First-principles data

We ran r2SCAN on HfFe$_{6}$Sn$_{6}$ (space group P6/mmm) and found that its logarithmic derivative of the magnetic moment with respect to volume is 0.72 and its K is 114 GPa.

We ran r²SCAN+U on Ba$_{3}$Fe$_{2}$RuO$_{9}$ (space group P6$_{3}$mc) and found that its bulk modulus B$_{0}$ is 126 GPa.